RaI2 (Pnma): calculated and measured properties

Density: expt.: 5.83 g/cm³ (BaI2 type, orthorhombic, X-ray diffraction) | calculated: r2SCAN+rVV10 5.99 g/cm³